Computed values

Sc3In2AlN6 (No. 164), C dopant on a N site (C_N) (site 3 of 3), 1 in 18
functional: TASK
calculated maximum gap around the Fermi energy: 1.998 eV
calculated E_gap (HOMO-LUMO): 0.000 eV

PdCrO4 (Cmmm), (010) surface, 9.5 Å film
functional: TM
remark: doubtful: it includes the strain energy of another functional's geometry
surface energy σ: 1.1 J/m^2

La5Ag4Al (No. 123), (110) surface plane, 10.6 Å film
functional: HSE06 hybrid DFT
remark: doubtful: it includes the strain energy of another functional's geometry
surface energy σ: 0.8 J/m^2

InSnSb (R3m), (11-20) surface, 6.3 Å film
functional: DFT-LDA
electronic density of states near the Fermi level (within about 0.2 eV): 0.189 states/eV per atom

Rb2Au2SeTe (No. 38), (010) surface plane, 14.0 Å film
functional: SG4
remark: doubtful: the cells may differ in a second way, such as a distortion that only some of them made, so their differences needn't come from the stated change
EA: 2.5 eV

MoVS3Se (No. 6), 2D form, 1 layer
functional: HSE06+D3(BJ)
calculated band gap Eg: 0.0 eV

Ta3Zn2N (No. 213), (001) surface plane, 3.5 Å film
functional: r2SCAN meta-GGA
mean nearest-neighbour distance: 2.230 Å
slab thickness d between the centres of the outermost atoms: 2.653 Å
smallest interatomic separation: 1.999 Å

AgCuGa2Se2Te2 (C2), Sb substituting for Te, 1 in 10
functional: HSE06 hybrid DFT
energy of substitution: 1.5 eV

V3Mo (No. 225), neutral Mo vacancy (Vac_Mo), 32-atom cell
functional: r2SCAN meta-GGA
avg. 1NN radial relaxation around the defect (+ outward, − inward): -0.130 Å
maximum displacement of a host atom from its unrelaxed position: 0.130 Å

SrMoN3 (P1), As substituting for N (site 4 of 6), 1 in 18
functional: r2SCAN meta-GGA
calculated maximum gap around the Fermi energy: 0.711 eV
calculated E_gap (HOMO-LUMO): 0.711 eV

IrNi7 (No. 225), In dopant on an Ir site (In_Ir), 1 in 4
functional: PET-OMat-S (machine-learned potential)
energy of substitution: 0.0 eV

titanium dichloride (No. 160), 2D form, 4 layers
functional: rVV10
average electron effective mass: 1.43 m_e

Fe2Co3Ni2 (No. 12), (100) surface plane, 3.8 Å film
functional: GGA-PBEsol
magnetic moment: 1.8 μB per atom

WMo2Cr (No. 123), (110) surface plane, 4.3 Å film
functional: HSE06 hybrid DFT
work function: 4.6 eV

Fe3Co5Pd2 (No. 156), Cu dopant on a Fe site (Cu_Fe) (site 2 of 3), 16.7% Cu
functional: rev-vdW-DF2
electronic density of states near the Fermi level (within about 0.4 eV): 1.265 states/eV per atom
spin polarization ratio near the Fermi energy: -42.36 %
total spin magnetic moment of the cell: 30 μ_B
maximum atom-resolved spin moment: 2.597 μ_B

Cd3HgZn2Te6 (Pm), Cl substituting for Te (next to 1 Cd and 3 Zn), 1 in 12
functional: M11-L
calculated maximum gap around the Fermi energy: 1.526 eV
calculated E_gap (HOMO-LUMO): 0.000 eV